{"compound": "Ti2Ni2GaBi", "space_group": "I-42d, No. 122", "method": "DFT-r2SCAN", "effective mass of conduction electrons within the a–b plane [m₀]": 0.78, "electron m* (∥ c) [m₀]": 1.5}
{"compound": "BaCuSbSe3", "space_group": "P21/m, No. 11", "method": "r²SCAN+rVV10", "Cu–Se nearest-neighbor distance [Å]": 2.45, "Sb–Se nearest-neighbor distance [Å]": 2.82, "Ba–Se nearest-neighbor distance [Å]": 3.24}
{"compound": "MgO (magnesia)", "space_group": "Ibam, No. 72", "method": "DFT-r2SCAN", "electron occupation of the 2p subshell per oxygen atom": 5.5, "band center ε_2p − E_VBM of occupied O states [eV]": -1.77}
{"compound": "YScRuO6", "space_group": "P-31c, No. 163", "method": "DFT-HSE06", "calculated electronic band gap [eV]": 0.30}